DFT results

AlN, layered hexagonal, buckling suppressed by constraint, cation-site dopants Zn (12.5%) and Mo (4.17%), zero stress, one Al₄₀Zn₆Mo₂N₄₈ special quasirandom structure (SQS)
functional: DFT (LDA)
remark: not checked against measurements; a structure has almost no gap, so the k-mesh may be too coarse
E − E_wz: 154.3 meV per formula unit

amorphous SiO2 with 4.1 OH per nm², carrying the product of O-H* + Ru(PhEt)(Et-chd) → O-Ru(PhEt)(Et-chd·H)*, reaction Ru(PhEt)(Et-chd·H)* + H2 → Ru(Et-chd·H)(H2)* + PhEt, 1.45 nm² cell
functional: HSE06-D3(BJ)//r2SCAN+rVV10
remark: not checked against measurements; one patch of a glass that a learned potential made; the precursor's own reaction is doubtful; the slab has a lower form
overall reaction energy, separated reactants to separated products: 1.32 eV

cubic CoSi₂ (cobalt disilicide) (No. 225), freestanding 0.71 nm thick membrane with (100) surface orientation, made, 5-atomic-layer slab, Si termination on both surfaces, ordered F overlayer adsorbed on the upper one at a coverage of 7.1 atoms/nm², 300 K, current ∥ [011]
functional: RPBE on rescaled r2SCAN geometries
remark: not checked against measurements
ballistic conductance per unit width at E − E_F = -0.2 eV: 7.38 G₀/nm
ballistic conductance per unit width at E − E_F = -0.1 eV: 6.99 G₀/nm
ballistic conductance per unit width at E − E_F = +0.1 eV: 7.65 G₀/nm
ballistic conductance per unit width at E − E_F = +0.2 eV: 7.26 G₀/nm

amorphous In-Zn oxide (In:Zn = 1:3), O atom (bonded to 1 In and 2 Zn; 3.81 Å from the defect) at interstitial H (charge -1; as a hydroxyl; nearest metals Zn at 2.3 Å, Zn at 2.5 Å, Zn at 2.6 Å, In at 2.7 Å and Zn at 3.0 Å)
functional: HSE06 on r2SCAN geometries
remark: such values missed their lab check; a learned potential made the glass; it may ionize in a larger cell; metals trap two of the electrons, and in HSE06 such forms are almost never as stable as charge +1
¹⁷O C_Q: 3.92 MHz

pair of neutral Ca and Zr atoms in vacuum, lowest-energy state found, ratio of the interatomic potential to the unscreened nuclear repulsion
functional: scalar-relativistic r2SCAN
remark: not checked against measurements; r2SCAN's free Zr atom has a configuration that isn't the lowest in CCSD(T)
V(r)/[Z₁Z₂e²/(4πε₀r)] at a separation of 1.6 Å: 0.00152
V(r)/[Z₁Z₂e²/(4πε₀r)] at a separation of 1.8 Å: 0.000714
V(r)/[Z₁Z₂e²/(4πε₀r)] at a separation of 2 Å: 0.000294
V(r)/[Z₁Z₂e²/(4πε₀r)] at a separation of 2.2 Å: 5.36e-05
V(r)/[Z₁Z₂e²/(4πε₀r)] at a separation of 2.4 Å: -9.32e-05
V(r)/[Z₁Z₂e²/(4πε₀r)] at a separation of 2.6 Å: -0.000179

amorphous In-Ga-Zn oxide (In:Ga:Zn = 1:3:2), O atom (bonded to 3 In and 1 Ga; 3.41 Å from the defect) at interstitial H (charge -1; as H on metal; nearest metals Zn at 1.7 Å, In at 1.8 Å, Ga at 2.8 Å, In at 3.2 Å and Zn at 3.2 Å)
functional: DFT-r2SCAN
remark: not checked against measurements; a learned potential made the glass; the structure isn't a minimum in HSE06; usually not the lowest form at this charge; without the cell's charged background, about 0.2 eV higher per unit of positive charge; with the core hole its sign may differ
initial-state oxygen 1s core-electron binding energy minus its mean value in the film without defects: -0.01 eV
initial-state chemical shift of the O 1s XPS binding energy from the same atom's defect-free value: 0.27 eV

cubic gallium arsenide, Feᵢ
functional: r2SCAN with HSE06 band edges
remark: a lower state may be missing; a charge may not be stable
highest stable charge q: 2 e

cubic GaSb (gallium antimonide) (No. 216), C_Sb at the (111) intrinsic stacking fault, charge state -1
functional: PBEsol on r2SCAN geometries
remark: not checked against measurements
dopant segregation energy at the site closest to the fault plane, taken from the side of the polar fault with the lower dopant energy, negative values meaning segregation is favored: 0.073 eV
minimum segregation energy over sites near the planar fault, for the side of the polar fault on which the defect has the lower energy, negative if bound to the fault: 0.028 eV

Σ = 19 (532)[1̄11] symmetrical tilt boundary in CsCl-type IrAl
functional: DFT-PBEsol
remark: not checked against measurements; may depend on the cell's size
grain boundary energy: 1.200 J m-2

IrSi (Pnma), free-standing 0.42 nm thick (101) film, 6 atomic layers, both faces Ir-terminated and cut 0.21 Å above the next Si layer, 300 K, current along [010]
functional: RPBE on rescaled r2SCAN geometries
remark: not checked against measurements; partly reconstructed from the ideal cut
ballistic conductance divided by width (G_b/W): 3.14 G₀/nm
ballistic Landauer conductance per cross-sectional area G/A: 0.579 ×10¹⁵ S/m²
ballistic G/A as a fraction of the bulk value: 0.857
σ/σ_bulk in the constant relaxation time approximation with τ = τ_bulk: 0.779

C replacing O in the Mo(110) / a-SiO₂ / Mo(110) stack with 1.8 O atoms per nm² in excess, in a-SiO₂, 9.0 Å from the outermost atomic plane of the electrode at interface 1, coordinated by 2 Si, 8.9×10¹³ cm⁻²
functional: LAK
remark: one site in one model; includes a wider rearrangement of the stack; not checked against measurements
E^f(E_F = E_F,electrode) with atomic chemical potentials μ from graphite and molecular O₂: 7.87 eV

tetragonal Mo₂N (dimolybdenum nitride) (No. 141), vacancy-mediated Al diffusion, replacing molybdenum, with a molybdenum-site vacancy as its partner
functional: PBEsol on r2SCAN geometries
remark: the same calculation in r2SCAN missed its lab check; the host's order may not be its lowest; the perfect host can distort, which makes this less sure; may not be converged with the cell's size
Q at fixed vacancy concentration: 2.77 eV

gaseous ReI, name: rhenium monoiodide
functional: ωB97M-V//ωB97X-D3(BJ)
remark: a ground state's spin is unsure
ground-state spin multiplicity (2S + 1): 7

gaseous Si(O)H⁺, singlet, rearranged, cation of: hydridooxosilicon
functional: ωB97X-D3(BJ)
q_Hirshfeld(Si): 0.92 e
q_Hirshfeld(O): -0.21 e
q_Hirshfeld(H): 0.29 e

transition structure for the gas-phase insertion reaction between SiF₄ and SiCl₂ to give SiCl₂FSiF₃, singlet PES
functional: ωB97X-D3(BJ)
length of the Si-F bond being cleaved: 1.77 angstrom
Si–F Mayer BO (bond being broken): 0.67
Si–Si distance of the bond being formed: 2.40 angstrom
Mayer bond order (MBO) of the Si–Si bond being formed: 0.70
incipient Si–F bond distance: 1.95 angstrom
Mayer bond order (MBO) of the Si–F bond being formed: 0.46

wurtzite AlN with B on 8.33% of the cation sites, (0001) film at +1% biaxial strain, one quasi-random Al44B4N48 cell, uniform polarization reversal through the layered hexagonal structure
functional: HSE06 on r2SCAN+rVV10 geometries
computed VBM–CBM gap (at the transition state): 4.77 eV

(111) surface of germanium with every outermost atom terminated by a single hydrogen atom, etch step (*Ge)3GeH + HF(g) + H2O(g) → (*Ge)3GeF + H2(g) + H2O(g) (HF replacing H, with H2O as the proton's relay), 1.25 nm² slab model
functional: transition-state theory on HSE06-D3(BJ)//r2SCAN+rVV10
remark: r2SCAN+rVV10 missed its lab check on barriers
log₁₀[k(25 °C)/s⁻¹] for reaction from the adsorbed complex: -14.3
log₁₀[k(250 °C)/s⁻¹] for reaction from the adsorbed complex: -3.6
log₁₀[k(600 °C)/s⁻¹] for reaction from the adsorbed complex: 2.0

tetragonal P42/nmc HfO₂ with Gd substituting 12.5% of the cation sites and charge-compensating vacancies on 3.12% of the O sites, in-plane lattice fixed to the polar phase's (111) plane at -2% biaxial strain, most stable orientation of this phase, one Hf₂₈Gd₄O₆₂ special quasirandom structure
functional: r2SCAN+rVV10
remark: this method missed its lab check; the tetragonal cell is distorted, and is tetragonal only on average
mean strain-clamped static permittivity, electronic plus ionic: 29.2
clamped out-of-plane static dielectric constant, with the fourfold axis tilted about 55° from the normal: 32.0
smallest principal component of the clamped static dielectric tensor: 25.0
second-largest principal static permittivity at constant strain: 30.0
greatest principal value of the static relative permittivity tensor at zero strain change: 32.7

gaseous tris(methylcyclopentadienyl)scandium (Sc(MeCp)3), Sc atom (bonded to 15 C), isolated molecule
functional: RPBE ΔSCF on r2SCAN+rVV10 geometries
remark: its lab check passed, but lacked some of these elements; its calibration, in a metal, may not carry over; less sure for a transition metal in a compound
binding energy E_b of the scandium 2p3/2 level with respect to the vacuum level on a scale anchored to one measured peak: 405.19 eV

tetragonal NbP (niobium phosphide) (No. 109), freestanding [100]-oriented nanowire, 1.21 nm in diameter,, wire stoichiometry Nb₁₂P₁₂, 24 atoms in the 1D unit cell
functional: PBEsol on rescaled r2SCAN geometries
remark: this method missed its lab check on elements' work functions
work function Φ: 4.23 eV

AlBr₃/γ-TiAl(110) (Al-terminated)
functional: rev-vdW-DF2
nearest-neighbour Al_ads–Ti_surf distance: 2.68 angstrom
shortest aluminum-aluminum bond from adsorbate to surface: 2.77 angstrom
nearest-neighbour Br_ads–Al_surf distance: 2.54 angstrom
largest Al-Br bond length inside the adsorbate: 2.57 angstrom

a-HfO₂ with an OH site density of 6.7 sites/nm², reaction O-H* + HfCl4 → O-HfCl3* + HCl at a full inhibitor layer of ethanethiol (bound by EtSH + OH* → C2H5S* + H2O; 3.3 per nm²), less one molecule per cell,, slab cell with a surface area of 1.19 nm²
functional: r2SCAN+rVV10
remark: one patch of a glass that a learned potential made
reacting H-Cl distance at the transition state: 1.31 angstrom
reacting Hf-O distance at the transition state: 1.93 angstrom
shortest of the 3 reacting O–H distances at the transition state: 0.97 angstrom
TS O–H distance (reacting, longest of 3): 2.46 angstrom
reacting Hf-Cl distance at the transition state: 2.83 angstrom

F at the asymmetric 52.2° grain boundary (3 -4 0)/(2 -11 10) (Σ75) in fcc Ir, lowest arrangement found, 3.61 solute atoms per nm²
functional: RPBE
remark: not checked against measurements; the solute changed the boundary's structure
segregation energy per solute, mean, from its most favourable site in bulk Ir (negative if bound): -2.63 eV

non-crystalline In–Ga–Zn oxide with [In]:[Ga]:[Zn] = 4:2:3, In atom (bonded to 6 O; to 7 O without the defect; 3.45 Å from the defect) at an O vacancy (charge 0; the missing O was bonded to 2 In and 2 Zn; nearest metals In at 2.1 Å, Zn at 2.1 Å, Zn at 2.6 Å, In at 3.2 Å and In at 3.5 Å)
functional: DFT-r2SCAN
remark: such values missed their lab check, which had only other elements; a learned potential made the glass; it may ionize in a larger cell; includes a lasting rearrangement of the glass
C_Q(¹¹⁵In): 136 MHz
η_Q: 0.89

gaseous WCl2Br, name: bromodichlorotungsten
functional: ωB97X-D3(BJ)
harmonic vibrational wavenumber (mode 1 of 6, in increasing order): 65 cm^-1
harmonic vibrational wavenumber (mode 2 of 6, in increasing order): 77 cm^-1
harmonic vibrational wavenumber (mode 3 of 6, in increasing order): 96 cm^-1
harmonic vibrational wavenumber (mode 4 of 6, in increasing order): 289 cm^-1
harmonic vibrational wavenumber (mode 5 of 6, in increasing order): 415 cm^-1
harmonic vibrational wavenumber (mode 6 of 6, in increasing order): 427 cm^-1

Cl-covered Si(001)-2×1, strained by −1.5% in its plane, reaction SiH4(g) + Cl* → H* + SiH3Cl(g) (exchange with a surface group; the two bonds swap partners) at a surface Si atom, 2.29 nm² cell
functional: rev-vdW-DF2//r2SCAN+rVV10
remark: not checked against measurements; includes a rearrangement after desorption
energy required to desorb the gaseous product: -0.21 eV

bare monoclinic ZrO2(-111), ordered monolayer of the phosphonic acid C12H27O3P (R-PO(OH)2 → RPO3H* + H*, R = dodecyl, H* on a surface anion)
functional: optB88-vdW on rev-vdW-DF2 geometries
remark: not checked against measurements; a small difference, which magnifies errors; at one density or more, a proton has passed between the heads, so the equation gives their average form; at one density or more, protons moved, so the layer isn't quite the equation's product
energy change per molecule added on taking the packing density from 2.25 to 4.51 per nm² (negative if energy is released): -3.2 eV

Cu (111), bare, reaction HfCl4 → HfCl3* + Cl* at a full inhibitor layer of pyridine (bound by pyridine → C5H4N* + ½ H2; 4.7 per nm²), slab cell with a surface area of 1.48 nm²
functional: r2SCAN+rVV10
remark: the inhibitors move aside, over an unknown barrier
q_B(reacting Cu, TS) from Bader charge analysis: 0.12 e
q_B(reacting Hf, TS) from Bader charge analysis: 2.26 e
q_B(reacting Cl, TS) from Bader charge analysis: -0.65 e

gaseous TaF4(NH2)⁺, doublet, cation of: amidotetrafluorotantalum
functional: ωB97X-D3(BJ)
centre-to-ligand Ta–F distance: 1.824 angstrom
d(Ta–N): 2.302 angstrom
smallest ∠(F–Ta–F): 99 degrees
max. bond angle F-Ta-F: 119 degrees
smallest angle between Ta–F and Ta–N bonds at the same Ta atom: 81 degrees
maximum F-Ta-N angle: 179 degrees

gaseous SiCl2(CO)
functional: PBE0-D3(BJ)
d_Si-Cl (central atom-ligand bond): 2.100 angstrom
d_Si-C (central atom-ligand bond): 2.087 angstrom
IAO atomic charge at the Si centre: 0.53 e
atoms-in-molecules (AIM) charge of the central Si atom: 1.64 e

reaction Sn(CH₃)(OH)₂-OSn(OH)₂CH₃ + HF (aqueous Sn–O cleavage, tin-oxo resist cluster model), extra explicit waters: 3, etchant: 1 M, path: new group binds to the metal first
functional: PBE0-D3(BJ)/SMD//B3LYP-D4
remark: this method missed its lab check; no saddle was found, so a constrained structure stands in for it; includes the metal's uptake of water; the metal may hold too few waters; forms with a further bridge, which can be much lower, were left out
ΔG_TS4 relative to the sum of the isolated reactants (Sn-O scission, T = 25 °C): 3.9 kJ mol⁻¹

the reaction TiI3* → TiI2* + I* on Si-terminated C54-TiSi2(111)
functional: optB88-vdW//rev-vdW-DF2
remark: the same calculation in rev-vdW-DF2 missed its lab check
activation energy from the adsorbed reactant: 0.26 eV